When Ba₂ZnMoO₆ (space group Fm3̄m) (at 8 gigapascals) is calculated with GGA-PBE (remark: doubtful), the lowest optical phonon at the zone centre (negative if imaginary) is 125.4 cm⁻¹.
When Al5P3As2 (space group I-4m2) is calculated with GFN1-xTB (tight binding), the lowest optical phonon at the zone centre (negative if imaginary) is 56.72 cm⁻¹.
When hexagonal ZnTe (space group P6₃mc) is calculated with r²SCAN, the lowest optical phonon at the zone centre (negative if imaginary) is 43.37 cm⁻¹.
When Lu2ScMg9 (space group P-3m1) is calculated with RPBE, the lowest optical phonon at the zone centre (negative if imaginary) is 54.64 cm⁻¹.
We ran SevenNet-0 (machine-learned potential) on Ag₆GaBi (space group Pmm2) and found that its lowest optical phonon at the zone centre (negative if imaginary) is 19.33 cm⁻¹.
We ran MACE-MPA-0 (machine-learned potential) on Mg3CdZn2O6 (space group P3m1) and found that its lowest optical phonon at the zone centre (negative if imaginary) is 45.40 cm⁻¹.
When ordered AlAs₀.₅Sb₀.₅ (space group P4̄m2) is calculated with PET-OMAD-S+D3(BJ) (machine-learned potential), the lowest optical phonon at the zone centre (negative if imaginary) is 73.07 cm⁻¹.
We ran PET-OMat-S+D3(BJ) (machine-learned potential) on rutile GeO₂ (space group P4₂/mnm) (+2% strain along [001], no Poisson relaxation) and found that its lowest optical phonon at the zone centre (negative if imaginary) is 141.0 cm⁻¹.
We ran MACE-MPA-0 (machine-learned potential) on LiBaP (space group P6̄2m) ((0001)-plane biaxial strain: +1.6%) and found that its lowest optical phonon at the zone centre (negative if imaginary) is 55.61 cm⁻¹.
When cubic CsCdCl₃ is calculated with vdW-DF-C09, the lowest optical phonon at the zone centre (negative if imaginary) is 40.62 cm⁻¹.
When MgZnSnO4 (space group Imma) is calculated with rigid-ion Morse (force field), the lowest optical phonon at the zone centre (negative if imaginary) is 132.4 cm⁻¹.
When Zr₄CoAg (space group I422) is calculated with MACE-MPA-0 (machine-learned potential), the lowest optical phonon at the zone centre (negative if imaginary) is 39.61 cm⁻¹.
We ran DFT-LDA on SiGe (space group P-6m2) (-1.5% biaxial strain in the (10-10) plane, other dimensions held) and found that its lowest optical phonon at the zone centre (negative if imaginary) is 65.36 cm⁻¹.
We ran r²SCAN on ScAg₂ (space group P6/mmm) (at 3 gigapascals) and found that its lowest optical phonon at the zone centre (negative if imaginary) is 42.37 cm⁻¹.
When HfMoN2 (space group P-6m2) (-2% biaxial strain in the (0001) plane) is calculated with r²SCAN, the lowest optical phonon at the zone centre (negative if imaginary) is 115.3 cm⁻¹.
When RuAl2 (space group I4/mmm) (-1% uniaxial strain along [100]) is calculated with MACE-MPA-0 (machine-learned potential), the lowest optical phonon at the zone centre (negative if imaginary) is 230.3 cm⁻¹.
We ran GGA-PBE on ordered Hf₀.₂₅Ti₀.₂₅Zr₀.₅S₂ (space group I4̄2m) and found that its lowest optical phonon at the zone centre (negative if imaginary) is -36.72 cm⁻¹.
When Ni2SeTe (space group P-3m1) is calculated with PET-OMat-S (machine-learned potential), the lowest optical phonon at the zone centre (negative if imaginary) is 38.95 cm⁻¹.
When Ga₆PAs₂Sb₃ (space group P3m1) is calculated with PET-OMat-S (machine-learned potential), the lowest optical phonon at the zone centre (negative if imaginary) is 31.59 cm⁻¹.
We ran r²SCAN on hexagonal K₃Sb (at 4.5 gigapascals) and found that its lowest optical phonon at the zone centre (negative if imaginary) is -27.81 cm⁻¹.
When Al3Te4 (space group Fd-3m) is calculated with MACE-MPA-0 (machine-learned potential), the lowest optical phonon at the zone centre (negative if imaginary) is 48.34 cm⁻¹.
When ordered Sn₀.₂₅Si₀.₇₅O₂ (space group C2) is calculated with SevenNet-0 (machine-learned potential), the lowest optical phonon at the zone centre (negative if imaginary) is 67.14 cm⁻¹.
We ran PET-OMAD-S (machine-learned potential) on Sn₃C₃Si₂ (space group P3m1) (remark: doubtful: it relaxed to a cell whose proportions differ from the given one's by over 8%) and found that its lowest optical phonon at the zone centre (negative if imaginary) is 42.92 cm⁻¹.
We ran GGA-PBE on NiSi₂ (space group Fm3̄m) and found that its lowest optical phonon at the zone centre (negative if imaginary) is 296.1 cm⁻¹.
When BaBe₃O₄ (space group P6̄2c) is calculated with MACE-MPA-0 (machine-learned potential), the lowest optical phonon at the zone centre (negative if imaginary) is 80.74 cm⁻¹.
We ran SevenNet-l3i5 (machine-learned potential) on ordered In₀.₄Ga₀.₆N (space group R3m) and found that its lowest optical phonon at the zone centre (negative if imaginary) is 60.15 cm⁻¹.
We ran GGA-PBE on ZnSc₂O₄ (space group Fd3̄m) and found that its lowest optical phonon at the zone centre (negative if imaginary) is 111.5 cm⁻¹, its mean electronic relative permittivity is 4.500, its long-wavelength refractive index (mean over directions) is 2.121 and its birefringence (extraordinary less ordinary index) is 0.000.
When Li₂VNbO₆ (space group R3) is calculated with PET-OMAD-S (machine-learned potential), the lowest optical phonon at the zone centre (negative if imaginary) is 159.6 cm⁻¹.
We ran PET-OMat-S (machine-learned potential) on IrCu₂Al₃ (space group P4/mmm) and found that its lowest optical phonon at the zone centre (negative if imaginary) is 96.99 cm⁻¹.
When L12-ordered Cu₃Ag ((001)-plane biaxial strain: -2%) is calculated with EAM (force field), the lowest optical phonon at the zone centre (negative if imaginary) is 120.5 cm⁻¹.
We ran PET-OMat-S (machine-learned potential) on ordered PbS₀.₅Se₀.₂₅Te₀.₂₅ (space group P3m1) and found that its lowest optical phonon at the zone centre (negative if imaginary) is 22.46 cm⁻¹.
When ordered CsCl₀.₅Br₀.₅ (space group P4/mmm) ((001)-plane biaxial strain: +3.6%) is calculated with PBE+D3(BJ), the lowest optical phonon at the zone centre (negative if imaginary) is 27.58 cm⁻¹.